DFT results

We ran GGA-PBEsol on the Ag-Ni-Sn compound AgNiSn (#139) and found that its elastic stiffness c33 is 185.2 GPa, its elastic stiffness c44 is 48.08 GPa and its Poisson's ratio from the Hill-averaged bulk and shear moduli is 0.357.